Calculated properties

1. triclinic NbHBr$_{6}$ [P$\bar{1}$]: r2SCAN+rVV10 enthalpy of formation -0.78 eV/atom
2. monoclinic PbPu(AsO$_{4}$)$_{2}$ [C2/m]: r²SCAN enthalpy of formation -1.89 eV/atom
3. triclinic CuTeSe$_{3}$ [P$\bar{1}$]: r2SCAN+rVV10 enthalpy of formation 0.04 eV/atom
4. Sc5HfRh6 [Cmmm]: r²SCAN enthalpy of formation -1.05 eV/atom